Fe2Ru9Cu (space group P4/mmm), (001) biaxial strain, ε = -1.5% | DFT (PBEsol) | lattice constant a: 3.649 Å | lattice constant c: 11.31 Å | density: 11.96 g/cm³ | mean distance to the nearest neighbour: 2.566 Å | shortest distance from Ru to its first shell of neighbours: 2.552 Å | longest distance from Ru to its first shell of neighbours: 2.669 Å
Zr6In2N (space group P4/mmm), under uniaxial strain of -0.5% in the [110] direction | DFT (r2SCAN) | volume: 20.1 Å³ per atom
Ti2RuCoSb2 (space group R3m) | SevenNet-0 (machine-learned potential) (remark: without LO-TO splitting) | highest zone-center phonon: 183 cm⁻¹
TaV5C4 (space group P4/m) | SevenNet-l3i5 (machine-learned potential) | volume: 9.9 Å³ per atom
U2Fe3Al (space group P63/mmc) | PBEsol+SOC (remark: doubtful) | magnetic moment: 0.25 μB per atom
MgScAu4Zn2 (space group R-3m), R-3m order with 50% unlike pairs | DFT (PBEsol) | formation energy: -0.50 eV per atom
Rb2Cu2STe (space group Amm2) | DFT (r2SCAN) | formation energy: -0.78 eV per atom
RuAsSe (space group P21) | r²SCAN-L | electron effective mass: 0.82 electron masses
B2SbAs (space group P-4m2) | mBJ | calculated band gap: 0.98 eV
Cs3SF (space group Pm-3m) | MS2 | onset of strong absorption (10 per μm): 3.218 eV | reflectance at 589 nm: 11.70 % | refractive index at 589 nm: 2.040 | extinction coefficient at 589 nm: 0.000 | refractive index at 193 nm: 1.481 | extinction coefficient at 193 nm: 0.453
Be5Fe (space group F-43m) | DFT (LDA) | density of states within about 0.2 eV of the Fermi level: 0.555 states/eV per atom | spin polarisation near the Fermi level: -37.54 % | largest spin moment on one atom: 1.013 μB | magnetocrystalline anisotropy (positive for an easy axis): 0.000 meV/atom | magnetocrystalline anisotropy per volume (positive for an easy axis): 0.000 MJ/m³ | orbital moment of the most magnetic element: 0.098 μB
Li2UF8 (space group I4/mmm) | hybrid DFT (HSE06) | calculated smallest direct gap: 4.745 eV | hole mass (harmonic mean over directions): 2.882 m_e
Hf2NbGeO8 (space group Cmmm) | MACE-MPA-0 (machine-learned potential) | bulk modulus: 167 GPa
CaAu2GeS2Se2 (space group C2), (100)-plane biaxial strain: +2.4%, cell clamped out of plane | DFT (LDA) | calculated band gap: 1.02 eV
Eu2Pt6Si (space group C2/m) | DFT (PBEsol) | calculated band gap: 0.00 eV
Ni2In-type strontium difluoride, pressurized to 6 GPa | DFT (r2SCAN) | median energy of the optical transitions: 14.76 eV
Fe2PtNi9 (space group P4/mmm) | PBEsol+DMFT | largest lasting moment of a d shell in the paramagnet: 2.518 μB | largest instantaneous moment of a d shell: 2.743 μB
Ti4CdSiC2 (space group P-6m2), at the lattice parameters of Ti4InSiC2 | DFT (r2SCAN) | mean distance to the nearest neighbour: 2.298 Å | mean distance from the Cd site to its 12 nearest neighbours: 3.060 Å
BaAgLiSe2 (space group Cmme) | DFT (PBEsol) (remark: doubtful) | electron effective mass: 0.25 electron masses
Cs2AlH5 (space group P4/mmm) | SevenNet-l3i5 (machine-learned potential) | elastic constant C44: 14.35 GPa | Poisson's ratio (Hill average): 0.203 | longitudinal speed of sound in a polycrystal: 3.316 km/s | transverse speed of sound in a polycrystal: 2.025 km/s | elastic Debye temperature: 243.9 K
wurtzite indium monoarsenide | MACE-MPA-0 (machine-learned potential) | formation energy: -0.26 eV per atom; vs experiment: InAs (F-43m): formation enthalpy = -58.6 kJ/mol (298 K)
pyrochlore Y2Mo2O7 | TM | density of states within about 0.4 eV of the Fermi level: 0.251 states/eV per atom | spin polarisation near the Fermi level: 97.51 % | largest spin moment on one atom: 1.710 μB
Fe4AlSi3 (space group P4/mmm), (100) biaxial strain, ε = -1.6% | MACE-MPA-0 (machine-learned potential) | energy relative to the unstrained cell: 9.706 meV/atom | mean in-plane stress, positive in tension: -9.842 GPa
MgAl2O4 spinel (space group Fd-3m), +1.5% uniaxial strain along [111], other dimensions held | r²SCAN-L (remark: doubtful: the k-mesh, or the interpolation on it, may be too coarse) | onset of strong absorption (10 per μm): 6.189 eV